{"formula": "Pd3Te8", "sg": "#148", "case": "at a pressure of 8 GPa", "xc": "r²SCAN", "density of states within about 0.4 eV of the Fermi energy [states/eV per atom]": 0.454}
{"formula": "FeMn2Te4", "sg": "#12", "xc": "PET-OMat-S (machine-learned potential)", "formation energy [eV per atom]": -0.13}
{"formula": "cubic perovskite RbCaH3", "case": "biaxially strained by +2.4% in the (001) plane", "xc": "HSE", "remark": "doubtful", "directional harmonic mean hole mass ⟨1/mh*⟩⁻¹ [m₀]": 1.911}
{"formula": "RbBaRhF6", "sg": "F-43m", "xc": "QSGW", "calculated direct band gap [eV]": 7.756}
{"formula": "KHCl2", "sg": "#166", "xc": "AM05", "K0 [GPa]": 10}
{"formula": "MnGe3SSe3", "sg": "#8", "xc": "PET-OMat-S (machine-learned potential)", "remark": "not the ground state", "lowest zone-center optical phonon frequency (negative if imaginary) [cm⁻¹]": 53.91}
{"formula": "La2FeCoO6", "sg": "R-3", "xc": "r²SCAN", "V/N [Å³ per atom]": 11.5}
{"formula": "Ti2Cu3", "sg": "#139", "case": "biaxially strained by +0.5% in the (001) plane", "xc": "SevenNet-l3i5 (machine-learned potential)", "E(ε) − E(0) [meV/atom]": 0.237, "avg. in-plane stress (+ = tension) [GPa]": 0.545}